fluorinated (001) surface of monoclinic HfO2 with a bridging F coverage of 7.6 nm⁻², Cl atom (bonded to Al) of intact adsorbed AlCl3, coverage 0.95 per nm²; HSE06 ΔSCF on r2SCAN+rVV10 geometries (remark: its lab check passed, but had no case like this; one of several forms of this termination; the surface is metastable, as it has a lower form); Cl 2p3/2 BE (vs. E_vac of the adsorbate-free surface, one-point calibration to experiment) 204.45 eV
bare Mo(110), Cl atom (bonded to W, and to 2 Mo of the surface) of intact adsorbed WOCl4, coverage 0.89 per nm²; r2SCAN ΔSCF on r2SCAN+rVV10 geometries (remark: its lab check passed, but had no case like this; partly dissociated, with a bond stretched by over 18%; at best metastable, as a reacted form is lower); Cl 2p3/2 binding energy (referenced to the Fermi level, calibrated to one measured line) 199.09 eV